First-principles data

r2SCAN run on non-crystalline In-Ga oxide of metal composition In:Ga = 1:2, Ga atom (neighbours O at 1.88, 1.91, 1.92 and 1.93 Å; H at 1.72 Å; nearest metal Ga at 2.83 Å; 1.72 Å from the defect) at interstitial H (charge -1; as H on metal; nearest metals Ga at 1.7 Å, In at 2.1 Å, Ga at 2.5 Å, Ga at 3.1 Å and Ga at 3.4 Å) (remark: such values missed their lab check; a learned potential made the glass; usually not the lowest form at this charge) finished: ⁷¹Ga quadrupolar coupling constant C_Q = 22.6 MHz, quadrupolar asymmetry = 0.34
LAK on r2SCAN geometries run on amorphous Ga2O3, Ga atom (with a share of the trapped electrons; neighbours O at 1.83, 1.89 and 1.95 Å; nearest metal Ga at 2.52 Å; 1.42 Å from the defect) at an O vacancy (charge 0; the missing O was bonded to 3 Ga; nearest metals Ga at 1.4 Å, Ga at 1.8 Å, Ga at 2.2 Å, Ga at 2.8 Å and Ga at 3.0 Å) (remark: such values missed their lab check; a learned potential made the glass) finished: ⁷¹Ga quadrupolar coupling constant C_Q = 19.9 MHz, quadrupolar asymmetry = 0.67
HSE06 on r2SCAN geometries run on non-crystalline Ga-Zn oxide of metal composition Ga:Zn = 2:1, Ga atom (bonded to 4 O; 3.65 Å from the defect) at interstitial H (charge +1; as a hydroxyl; nearest metals Ga at 2.4 Å, Zn at 2.5 Å, Zn at 2.6 Å, Ga at 2.8 Å and Ga at 3.1 Å) (remark: such values missed their lab check; a learned potential made the glass) finished: ⁷¹Ga quadrupolar coupling constant C_Q = -16.9 MHz
HSE06 on r2SCAN geometries run on non-crystalline In-Ga oxide of metal composition In:Ga = 3:1, Ga atom (bonded to 5 O at 1.88 to 2.05 Å), defect-free, melt-quenched sample 6 (remark: such values missed their lab check; a learned potential made the glass; the sign means little, as η is near 1) finished: ⁷¹Ga quadrupolar coupling constant C_Q = -20.4 MHz
r2SCAN run on non-crystalline In–Ga–Zn oxide with [In]:[Ga]:[Zn] = 1:1:2, Ga atom (bonded to 4 O; 3.22 Å from the defect) at two interstitial H from a split H2 (charge 0; as one H on metal and a hydroxyl; the metals nearest to either H are Zn at 1.6 Å, Zn at 2.5 Å, In at 2.6 Å, In at 2.6 Å and In at 2.8 Å) (remark: such values missed their lab check; a learned potential made the glass) finished: ⁷¹Ga quadrupolar coupling constant C_Q = 25.2 MHz, quadrupolar asymmetry = 0.30
HSE06 on r2SCAN geometries run on amorphous In-Ga oxide (In:Ga = 2:1), Ga atom (bonded to 4 O at 1.83 to 1.85 Å), defect-free, quenched sample 4 (remark: such values missed their lab check; a learned potential made the glass) finished: ⁷¹Ga quadrupolar coupling constant C_Q = 14.4 MHz
LAK on r2SCAN geometries run on non-crystalline In–Ga–Zn oxide with [In]:[Ga]:[Zn] = 1:4:1, Ga atom (bonded to 4 O; 3.30 Å from the defect) at interstitial H (charge +1; as a hydroxyl; nearest metals Ga at 2.4 Å, Ga at 2.4 Å, Ga at 2.8 Å, Zn at 2.9 Å and Ga at 3.0 Å) (remark: such values missed their lab check; a learned potential made the glass) finished: ⁷¹Ga quadrupolar coupling constant C_Q = -17.4 MHz
HSE06 on r2SCAN geometries run on non-crystalline In–Ga–Zn oxide with [In]:[Ga]:[Zn] = 3:2:1, Ga atom (bonded to 4 O; 2.79 Å from the defect) at interstitial H (charge +1; as a hydroxyl; nearest metals Ga at 2.4 Å, Zn at 2.7 Å, In at 2.7 Å, Ga at 2.8 Å and In at 3.2 Å) (remark: such values missed their lab check; a learned potential made the glass) finished: ⁷¹Ga quadrupolar coupling constant C_Q = 9.3 MHz
LAK on r2SCAN geometries run on non-crystalline Ga-Zn oxide of metal composition Ga:Zn = 1:1, Ga atom (bonded to 4 O; 3.84 Å from the defect) at an O vacancy holding one H (charge +1; as H on metal; the missing O was bonded to 1 Ga and 2 Zn; nearest metals Ga at 1.7 Å, Zn at 2.0 Å, Zn at 2.2 Å, Zn at 2.9 Å and Zn at 3.8 Å) (remark: such values missed their lab check; a learned potential made the glass) finished: ⁷¹Ga quadrupolar coupling constant C_Q = -14.0 MHz
HSE06 on r2SCAN geometries run on amorphous In-Ga oxide (In:Ga = 1:5), Ga atom (bonded to 4 O; to 5 O without the defect; 2.13 Å from the defect) at an O vacancy (charge 0; the missing O was bonded to 3 Ga; nearest metals Ga at 1.5 Å, Ga at 2.0 Å, Ga at 2.1 Å, In at 3.5 Å and Ga at 3.7 Å) (remark: such values missed their lab check; a learned potential made the glass; the sign means little, as η is near 1) finished: ⁷¹Ga quadrupolar coupling constant C_Q = -20.8 MHz
LAK on r2SCAN geometries run on non-crystalline In–Ga–Zn oxide with [In]:[Ga]:[Zn] = 2:3:1, Ga atom (bonded to 4 O; 3.28 Å from the defect) at an O vacancy holding one H (charge +1; as H on metal; the missing O was bonded to 2 Ga and 1 Zn; nearest metals Ga at 1.7 Å, Zn at 2.2 Å, Ga at 2.2 Å, Zn at 2.8 Å and Ga at 3.2 Å) (remark: such values missed their lab check; a learned potential made the glass; includes a lasting rearrangement of the glass) finished: ⁷¹Ga quadrupolar coupling constant C_Q = 19.8 MHz
r2SCAN run on non-crystalline Ga-Zn oxide of metal composition Ga:Zn = 5:1, Ga atom (bonded to 4 O; 3.30 Å from the defect) at interstitial H (charge -1; as H on metal; nearest metals Ga at 1.6 Å, Ga at 2.3 Å, Ga at 2.8 Å, Ga at 2.9 Å and Zn at 3.0 Å) (remark: such values missed their lab check; a learned potential made the glass; usually not the lowest form at this charge) finished: ⁷¹Ga quadrupolar coupling constant C_Q = -14.2 MHz, quadrupolar asymmetry = 0.78
r2SCAN run on non-crystalline In–Ga–Zn oxide with [In]:[Ga]:[Zn] = 1:3:2, Ga atom (bonded to 4 O at 1.83 to 1.89 Å) (the lower in coupling of 2 such), defect-free, melt-quenched sample 8 (remark: such values missed their lab check; a learned potential made the glass) finished: ⁷¹Ga quadrupolar coupling constant C_Q = -7.7 MHz, quadrupolar asymmetry = 0.76
HSE06 on r2SCAN geometries run on non-crystalline Ga-Zn oxide of metal composition Ga:Zn = 1:2, Ga atom (bonded to 4 O; 2.94 Å from the defect) at interstitial H (charge +1; as a hydroxyl; nearest metals Zn at 2.3 Å, Zn at 2.5 Å, Ga at 2.6 Å, Zn at 2.8 Å and Ga at 2.9 Å) (remark: such values missed their lab check; a learned potential made the glass; includes a lasting rearrangement of the glass; the sign means little, as η is near 1) finished: ⁷¹Ga quadrupolar coupling constant C_Q = -9.6 MHz
HSE06 on r2SCAN geometries run on non-crystalline In–Ga–Zn oxide with [In]:[Ga]:[Zn] = 2:1:2, Ga atom (bonded to 5 O; 3.66 Å from the defect) at interstitial H (charge -1; as H on metal; nearest metals In at 1.8 Å, In at 2.2 Å, Ga at 2.7 Å, Zn at 2.8 Å and Ga at 2.9 Å) (remark: such values missed their lab check; a learned potential made the glass; usually not the lowest form at this charge) finished: ⁷¹Ga quadrupolar coupling constant C_Q = 10.3 MHz
LAK on r2SCAN geometries run on non-crystalline In-Ga oxide of metal composition In:Ga = 1:1, Ga atom (bonded to 4 O; 3.04 Å from the defect) at an O vacancy holding one H (charge -1; as H on metal; the missing O was bonded to 1 In and 3 Ga; nearest metals In at 1.5 Å, Ga at 1.7 Å, Ga at 2.1 Å, Ga at 2.7 Å and Ga at 3.0 Å) (remark: such values missed their lab check; a learned potential made the glass; metals trap two of the electrons, and in HSE06 such forms are almost never as stable as charge +1; includes a lasting rearrangement of the glass) finished: ⁷¹Ga quadrupolar coupling constant C_Q = 14.5 MHz
r2SCAN run on non-crystalline In–Ga–Zn oxide with [In]:[Ga]:[Zn] = 1:3:6, Ga atom (bonded to 4 O; 3.51 Å from the defect) at an O vacancy holding one H (charge +1; as H on metal; the missing O was bonded to 1 In, 1 Ga and 2 Zn; nearest metals Zn at 1.9 Å, Zn at 2.0 Å, Ga at 2.4 Å, In at 2.4 Å and Zn at 2.9 Å) (remark: such values missed their lab check; a learned potential made the glass; the sign means little, as η is near 1) finished: ⁷¹Ga quadrupolar coupling constant C_Q = -10.5 MHz, quadrupolar asymmetry = 0.99
r2SCAN run on amorphous In-Ga-Zn oxide (In:Ga:Zn = 5:1:3), Ga atom (bonded to 4 O; 3.17 Å from the defect) at interstitial H (charge -1; as H on metal; nearest metals In at 2.0 Å, In at 2.0 Å, Zn at 2.6 Å, Zn at 3.0 Å and Ga at 3.2 Å) (remark: such values missed their lab check; a learned potential made the glass; usually not the lowest form at this charge) finished: ⁷¹Ga quadrupolar coupling constant C_Q = 22.9 MHz, quadrupolar asymmetry = 0.53
LAK on r2SCAN geometries run on amorphous Ga-Zn oxide (Ga:Zn = 1:5), Ga atom (neighbours O at 1.82, 1.82, 1.83 and 1.93 Å; nearest metal Zn at 3.04 Å; 2.48 Å from the defect) at interstitial H (charge +1; as a hydroxyl; nearest metals Ga at 2.5 Å, Zn at 2.6 Å, Zn at 2.9 Å, Zn at 2.9 Å and Zn at 3.0 Å) (remark: such values missed their lab check; a learned potential made the glass) finished: ⁷¹Ga quadrupolar coupling constant C_Q = 18.7 MHz, quadrupolar asymmetry = 0.73